3-atom W cluster on Ru(0001), with a full layer of H in fcc hollows, most stable isomer identified, with any surface reaction | RPBE (remark: the same calculation in r2SCAN+rVV10 missed its lab check; it reacts with the surface, and a lower structure may well be missing) | average adatom–adatom binding energy per atom of the cluster, isolated-adatom reference (positive = attractive) 1.53 eV | E_f/atom, referenced to the bulk metal 1.33 eV | per-atom atomisation energy of the adsorbed cluster into gas-phase atoms, leaving the clean slab 6.32 eV
Cu2 on S-deficient monolayer MoS2 (freestanding, one S vacancy per 16 top S sites), most stable structure located, not reacted with the substrate | HSE06+D3(BJ)//r²SCAN+rVV10 (remark: the same calculation in r2SCAN+rVV10 missed its lab check; each separated part has a vacancy of its own; a much lower form may have been missed) | average adatom–adatom binding energy per atom of the cluster, isolated-adatom reference (positive = attractive) -0.51 eV | reaction energy for cluster(N) → cluster(N−1) + isolated adatom, all adsorbed -1.03 eV
a 3-atom Ru cluster on hydroxylated α-Al2O3(0001), with 15.3 bridging OH per nm², lowest form found, unreacted with the surface | PBEsol (remark: the same calculation in r2SCAN+rVV10 missed its lab check; rests on an intact structure that is metastable against reacting with the surface) | average adatom–adatom binding energy per atom of the cluster, isolated-adatom reference (positive = attractive) 2.54 eV | reaction energy for cluster(N) → cluster(N−1) + isolated adatom, all adsorbed 3.47 eV
6-atom Ti cluster on bare TiN(111), ending in Ti, most stable structure located, not reacted with the substrate | r²SCAN+rVV10 (remark: this method missed its lab check; a larger cell may hold a lower, longer shape; the slab's magnetism may be an artefact) | average adatom–adatom binding energy per atom of the cluster, isolated-adatom reference (positive = attractive) 0.20 eV | reaction energy for cluster(N) → cluster(N−1) + isolated adatom, all adsorbed 0.17 eV | E_f/atom, referenced to the bulk metal 0.26 eV | per-atom atomisation energy of the adsorbed cluster into gas-phase atoms, leaving the clean slab 4.62 eV | energy to split into supported clusters of 4 and 2 atoms 0.70 eV | energy to split into supported clusters of 3 and 3 atoms 0.56 eV
Pt_2/Gr, most stable structure located, not reacted with the substrate | rev-vdW-DF2 (remark: the same calculation in r2SCAN+rVV10 missed its lab check) | average adatom–adatom binding energy per atom of the cluster, isolated-adatom reference (positive = attractive) 0.66 eV | reaction energy for cluster(N) → cluster(N−1) + isolated adatom, all adsorbed 1.31 eV | E_f/atom, referenced to the bulk metal 3.38 eV
Mn_4/AlN(10-10) (clean surface), most stable structure located, not reacted with the substrate | HSE06+D3(BJ)//r²SCAN+rVV10 (remark: the same calculation in r2SCAN+rVV10 missed its lab check; its magnetic state differs between methods; the flat form isn't level) | average adatom–adatom binding energy per atom of the cluster, isolated-adatom reference (positive = attractive) 0.25 eV | per-atom atomisation energy of the adsorbed cluster into gas-phase atoms, leaving the clean slab 2.33 eV | energy to split into supported clusters of 2 and 2 atoms 0.24 eV
Mg_6 cluster on Si(111):H with each top-layer Si atom bonded to one H, most stable structure located, not reacted with the substrate | rev-vdW-DF2 (remark: the same calculation in r2SCAN+rVV10 missed its lab check; a larger cell may hold a lower, longer shape) | average adatom–adatom binding energy per atom of the cluster, isolated-adatom reference (positive = attractive) 0.29 eV | E_f/atom, referenced to the bulk metal 0.94 eV | per-atom atomisation energy of the adsorbed cluster into gas-phase atoms, leaving the clean slab 0.43 eV | energy to split into supported clusters of 3 and 3 atoms 0.77 eV
6-atom Rh cluster on the bare m-HfO2(-111) surface, most stable structure located, not reacted with the substrate | rev-vdW-DF2 (remark: the same calculation in r2SCAN+rVV10 missed its lab check; rests on an intact structure that is metastable against reacting with the surface) | average adatom–adatom binding energy per atom of the cluster, isolated-adatom reference (positive = attractive) 1.35 eV | reaction energy for cluster(N) → cluster(N−1) + isolated adatom, all adsorbed 1.51 eV
a 6-atom W cluster on bare wurtzite ZnO(10-10), lowest form found, unreacted with the surface | rev-vdW-DF2 (remark: the same calculation in r2SCAN+rVV10 missed its lab check; a larger cell may hold a lower, longer shape; rests on an intact structure that is metastable against reacting with the surface) | average adatom–adatom binding energy per atom of the cluster, isolated-adatom reference (positive = attractive) 3.33 eV | reaction energy for cluster(N) → cluster(N−1) + isolated adatom, all adsorbed 4.25 eV | E_f/atom, referenced to the bulk metal 2.43 eV | per-atom atomisation energy of the adsorbed cluster into gas-phase atoms, leaving the clean slab 6.30 eV | energy to split into supported clusters of 4 and 2 atoms 4.22 eV | energy to split into supported clusters of 3 and 3 atoms 4.80 eV
Ta(110)-supported Ti5 cluster, most stable structure located, not reacted with the substrate | PBEsol (remark: the same calculation in r2SCAN+rVV10 missed its lab check) | average adatom–adatom binding energy per atom of the cluster, isolated-adatom reference (positive = attractive) 0.45 eV | reaction energy for cluster(N) → cluster(N−1) + isolated adatom, all adsorbed 0.58 eV | E_f/atom, referenced to the bulk metal 0.04 eV | per-atom atomisation energy of the adsorbed cluster into gas-phase atoms, leaving the clean slab 5.78 eV | energy to split into supported clusters of 3 and 2 atoms 0.80 eV
Cu_6/GaN(10-10) (clean surface), most stable structure located, not reacted with the substrate | rev-vdW-DF2 (remark: the same calculation in r2SCAN+rVV10 missed its lab check) | average adatom–adatom binding energy per atom of the cluster, isolated-adatom reference (positive = attractive) 0.70 eV | reaction energy for cluster(N) → cluster(N−1) + isolated adatom, all adsorbed 0.99 eV | E_f/atom, referenced to the bulk metal 0.70 eV | per-atom atomisation energy of the adsorbed cluster into gas-phase atoms, leaving the clean slab 2.89 eV | energy to split into supported clusters of 4 and 2 atoms 1.17 eV | energy to split into supported clusters of 3 and 3 atoms 1.04 eV
Cu(111)-supported Sn3 cluster, most stable structure located, not reacted with the substrate | PBEsol (remark: the same calculation in r2SCAN+rVV10 missed its lab check) | average adatom–adatom binding energy per atom of the cluster, isolated-adatom reference (positive = attractive) 0.30 eV | reaction energy for cluster(N) → cluster(N−1) + isolated adatom, all adsorbed 0.53 eV
Co_4 cluster on monolayer WS2, most stable structure located, not reacted with the substrate | rev-vdW-DF2 (remark: the same calculation in r2SCAN+rVV10 missed its lab check) | average adatom–adatom binding energy per atom of the cluster, isolated-adatom reference (positive = attractive) 0.63 eV | E_f/atom, referenced to the bulk metal 2.03 eV | per-atom atomisation energy of the adsorbed cluster into gas-phase atoms, leaving the clean slab 3.14 eV
3-atom Cu nucleus on low-cristobalite SiO2(101) carrying 4.9 Si-H surface species per nm², most stable structure located, not reacted with the substrate | rev-vdW-DF2 (remark: the same calculation in r2SCAN+rVV10 missed its lab check; rests on an intact structure that is metastable against reacting with the surface; the flat form may be barely stable, or a saddle) | average adatom–adatom binding energy per atom of the cluster, isolated-adatom reference (positive = attractive) 1.30 eV | reaction energy for cluster(N) → cluster(N−1) + isolated adatom, all adsorbed 1.46 eV | E_f/atom, referenced to the bulk metal 2.13 eV | per-atom atomisation energy of the adsorbed cluster into gas-phase atoms, leaving the clean slab 1.47 eV
a 4-atom Sb cluster on bare tetragonal W2N(001), of the β-Mo2N type, lowest form found, unreacted with the surface | PBEsol (remark: the same calculation in r2SCAN+rVV10 missed its lab check; the surface is metastable, as it has a lower form) | average adatom–adatom binding energy per atom of the cluster, isolated-adatom reference (positive = attractive) -0.65 eV | reaction energy for cluster(N) → cluster(N−1) + isolated adatom, all adsorbed -0.17 eV | per-atom atomisation energy of the adsorbed cluster into gas-phase atoms, leaving the clean slab 4.60 eV | energy to split into supported clusters of 2 and 2 atoms 2.05 eV
cluster of 2 Cu atoms on the clean W termination of WC(0001), most stable structure located, not reacted with the substrate | RPBE (remark: the same calculation in r2SCAN+rVV10 missed its lab check) | average adatom–adatom binding energy per atom of the cluster, isolated-adatom reference (positive = attractive) 0.00 eV | reaction energy for cluster(N) → cluster(N−1) + isolated adatom, all adsorbed 0.01 eV | E_f/atom, referenced to the bulk metal 0.13 eV | per-atom atomisation energy of the adsorbed cluster into gas-phase atoms, leaving the clean slab 2.91 eV
a 6-atom Pd cluster on Mo(110), lowest form found, unreacted with the surface | PBEsol (remark: the same calculation in r2SCAN+rVV10 missed its lab check) | average adatom–adatom binding energy per atom of the cluster, isolated-adatom reference (positive = attractive) 0.17 eV | reaction energy for cluster(N) → cluster(N−1) + isolated adatom, all adsorbed 0.23 eV | E_f/atom, referenced to the bulk metal -0.55 eV | per-atom atomisation energy of the adsorbed cluster into gas-phase atoms, leaving the clean slab 4.99 eV | energy to split into supported clusters of 4 and 2 atoms 0.34 eV | energy to split into supported clusters of 3 and 3 atoms 0.35 eV
Mo_4/MgO(100) (clean surface), most stable structure located, not reacted with the substrate | HSE06+D3(BJ)//r²SCAN+rVV10 (remark: the same calculation in r2SCAN+rVV10 missed its lab check; the program warned about an electronic state) | average adatom–adatom binding energy per atom of the cluster, isolated-adatom reference (positive = attractive) 2.02 eV | per-atom atomisation energy of the adsorbed cluster into gas-phase atoms, leaving the clean slab 2.87 eV | energy to split into supported clusters of 2 and 2 atoms 2.64 eV
Co_3 cluster on monolayer MoSe2, most stable structure located, not reacted with the substrate | r²SCAN+rVV10 (remark: this method missed its lab check; rests on an intact structure that is metastable against reacting with the surface) | average adatom–adatom binding energy per atom of the cluster, isolated-adatom reference (positive = attractive) 0.44 eV | per-atom atomisation energy of the adsorbed cluster into gas-phase atoms, leaving the clean slab 2.43 eV
Ti(0001)-supported Bi3 cluster, most stable structure located, not reacted with the substrate | RPBE (remark: the same calculation in r2SCAN+rVV10 missed its lab check; the slab's magnetism may be an artefact) | average adatom–adatom binding energy per atom of the cluster, isolated-adatom reference (positive = attractive) 0.04 eV | reaction energy for cluster(N) → cluster(N−1) + isolated adatom, all adsorbed 0.06 eV | per-atom atomisation energy of the adsorbed cluster into gas-phase atoms, leaving the clean slab 3.64 eV
Rh(111)-supported Au5 cluster, most stable structure located, not reacted with the substrate | PBEsol (remark: the same calculation in r2SCAN+rVV10 missed its lab check; a larger cell may hold a lower, longer shape) | average adatom–adatom binding energy per atom of the cluster, isolated-adatom reference (positive = attractive) 0.29 eV | reaction energy for cluster(N) → cluster(N−1) + isolated adatom, all adsorbed 0.50 eV | E_f/atom, referenced to the bulk metal 0.07 eV | per-atom atomisation energy of the adsorbed cluster into gas-phase atoms, leaving the clean slab 3.66 eV | energy to split into supported clusters of 3 and 2 atoms 0.65 eV
a 4-atom Ir cluster on bare rutile TiO2(110), lowest form found, unreacted with the surface | r²SCAN+rVV10 (remark: this method missed its lab check; depends on the slab's thickness) | average adatom–adatom binding energy per atom of the cluster, isolated-adatom reference (positive = attractive) 2.17 eV | reaction energy for cluster(N) → cluster(N−1) + isolated adatom, all adsorbed 3.33 eV | E_f/atom, referenced to the bulk metal 2.74 eV | per-atom atomisation energy of the adsorbed cluster into gas-phase atoms, leaving the clean slab 4.84 eV | energy to split into supported clusters of 2 and 2 atoms 3.41 eV
Pt(111)-supported Mo4 cluster, most stable structure located, not reacted with the substrate | r²SCAN+rVV10 (remark: this method missed its lab check; the program warned about an electronic state) | average adatom–adatom binding energy per atom of the cluster, isolated-adatom reference (positive = attractive) 0.49 eV | reaction energy for cluster(N) → cluster(N−1) + isolated adatom, all adsorbed 0.65 eV | E_f/atom, referenced to the bulk metal 0.99 eV | per-atom atomisation energy of the adsorbed cluster into gas-phase atoms, leaving the clean slab 5.00 eV | energy to split into supported clusters of 2 and 2 atoms 1.39 eV
clean Ta-terminated θ-TaN(0001) surface with an adsorbed Ru_3 cluster, most stable structure located, not reacted with the substrate | RPBE (remark: the same calculation in r2SCAN+rVV10 missed its lab check) | average adatom–adatom binding energy per atom of the cluster, isolated-adatom reference (positive = attractive) -0.31 eV | reaction energy for cluster(N) → cluster(N−1) + isolated adatom, all adsorbed -0.46 eV | E_f/atom, referenced to the bulk metal -0.24 eV | per-atom atomisation energy of the adsorbed cluster into gas-phase atoms, leaving the clean slab 6.22 eV